Simulation summary

According to r2SCAN+D3(BJ), TaTi2Se4Te2 (space group P3m1) (-1% biaxial strain in the (0001) plane) has a V/N of 24 Å³/atom.